Calculated properties

Within HSE06, an isolated Ni adatom on a freestanding 2H-phase WS2 monolayer biaxially stretched by 2% (remark: such sites, shapes and spins missed their lab check) is found to have a Ni height above the top atomic layer in charge state 0 of 0.95 angstrom and a Bader net charge on nickel in charge state 0 of 0.29 e.